DFT results

[transition-state theory on HSE06-D3(BJ)//r2SCAN+rVV10] amorphous SiO₂ surface with 4.1 F atoms per nm², reaction MoCl5 → MoCl4* + Cl* (opening one of the surface's Si-O bonds), 1.45 nm² surface unit cell, gas-phase pressure of 10 Pa (remark: r2SCAN+rVV10 missed its lab check on sticking probabilities; one patch of a glass that a learned potential made; the product can fall back, so it assumes a further step that takes 1 s; the slab has a lower form; with estimated vibrations): log10 of the net rate per site in s⁻¹, ignoring competing reactions (150 °C) = -8.3, log10 of the net rate per site in s⁻¹, ignoring competing reactions (250 °C) = -7.9, log10 of the net rate per site in s⁻¹, ignoring competing reactions (350 °C) = -8.9, log10 of the net rate per site in s⁻¹, ignoring competing reactions (450 °C) = -9.7